1. Tl₁₂NFBr₈ (space group P4/m), shear strain of +1.5% between the [001] and [100] directions: PBE m_e* 0.37 mₑ
2. tantalum oxide (Ta₂O₅) (space group Cmmm): PW91 (remark: doubtful) m_e* 0.42 mₑ
3. GeSi₂ (space group Imma): PBEsol (remark: doubtful) m_e* 0.34 mₑ
4. scandium lead niobium oxide (ScPb₂NbO₆) (space group Pmm2): PBE (remark: doubtful) m_e* 0.96 mₑ
5. TiGe3O8 (space group C2/m), on the lattice of SnGe3O8: PBE m_e* 1.08 mₑ
6. lanthanum tantalum oxide (LaTa₃O₉) (space group C2/m), under uniaxial strain of -1% in the [010] direction: r²SCAN (remark: doubtful) m_e* 0.49 mₑ
7. ordered ZnSn₀.₅Si₀.₅O₃ (space group R3), -1.2% isotropic strain within the (0001) plane: PW91 m_e* 0.27 mₑ
8. gallium aluminum nitride (Ga₂AlN₃) (space group Cm), +1.5% isotropic strain within the (001) plane: PBEsol m_e* 0.21 mₑ
9. ordered W₀.₅Mo₀.₅SSe (space group P3m1), 1 GPa: PBE m_e* 0.52 mₑ
10. YScSi₂O₇ (space group C2/m), C2 atomic arrangement with 67% mixed pairs: r²SCAN m_e* 2.04 mₑ
11. potassium palladium carbide (K₂PdC₂) (space group P3̄m1), (101̄0) in-plane biaxial strain of -2.25%, no out-of-plane cell relaxation: PBE (remark: doubtful) m_e* 0.34 mₑ
12. barium hafnium zirconium oxide (Ba₃HfZr₂O₉) (space group P4/mmm): PBEsol m_e* 0.49 mₑ
13. Hf2ZrTiS8 (space group P2/m): PBE+D3(BJ) (remark: doubtful) m_e* 0.58 mₑ
14. KYInTaO₆ (space group P4mm): PBE+D3(BJ) (remark: doubtful) m_e* 0.44 mₑ
15. Ga3ScO6 (space group R3): rSCAN m_e* 0.33 mₑ
16. La2NBr3 (space group Ibam), at 3 GPa: WC m_e* 1.11 mₑ
17. ordered Ba₀.₅Sr₀.₅ZrO₃ (space group Pmm2), +0.75% isotropic strain within the (001) plane: PBEsol m_e* 0.52 mₑ
18. In3AlO6 (space group Cm): PBEsol m_e* 0.17 mₑ
19. GeO (space group Cmc2₁), 1 GPa: rev-vdW-DF2 m_e* 0.36 mₑ
20. ordered Mg₀.₅Zn₀.₅Al₂S₄ (space group F4̄3m): PBEsol m_e* 0.40 mₑ
21. AlGaP2 (space group P3m1), -2% biaxial strain in the (0001) plane: PBE+D4 m_e* 0.29 mₑ
22. ordered Mg₀.₂Cd₀.₈S (space group R3m): PBE m_e* 0.15 mₑ
23. yttrium scandium indium nitride (YSc₂InN₄) (space group I4/mmm), under uniaxial strain of -1.6% in the [110] direction: PBE m_e* 0.32 mₑ
24. 1T-SnSSe: optB88-vdW m_e* 0.33 mₑ
25. ordered PbZr₀.₅Ti₀.₅O₃ (space group R3m), -0.8% isotropic strain within the (0001) plane: LDA m_e* 1.13 mₑ
26. niobium tungsten rhenium sulfide (NbW₂ReS₈) (space group Pmm2): GFN1-xTB (tight binding) (remark: doubtful: it relaxed to a cell whose proportions differ from the given one's by over 8%) m_e* 2.45 mₑ
27. cadmium lead telluride (CdPb₂Te₃) (space group C2): AM05 m_e* 0.21 mₑ
28. Sc₂Al₃B₃N₈ (space group Pm), 2 GPa: mBJ m_e* 1.69 mₑ
29. ordered CdS₀.₅Se₀.₅ (space group P3m1), (101̄0) in-plane biaxial strain of +2.4%, no out-of-plane cell relaxation: PBE m_e* 0.07 mₑ
30. silver lithium fluoride (AgLi₂F₃) (space group Immm), 4.5 GPa: r2SCAN+D3(BJ) m_e* 0.71 mₑ
31. HfGe2SiO8 (space group Pmmm), +1.5% uniaxial strain along [001], other dimensions held: PBEsol m_e* 0.33 mₑ
32. Bi₂SSeTe (space group R3m): optB88-vdW m_e* 0.12 mₑ